{"compound": "MgAg₂Cu", "space_group": "Fm3̄m", "system": "(1 1 0) surface, 4.4 Å film", "method": "HSE12s", "theoretical energy band gap [eV]": 0.0}